Simulation summary

Crystal	Case	Functional	Theoretical band gap [eV]
AlW	slab cut parallel to the (001) plane, t_film ≈ 12 Å, surface ∥ parent {100}_cubic, outermost Al → Si	WC	0.00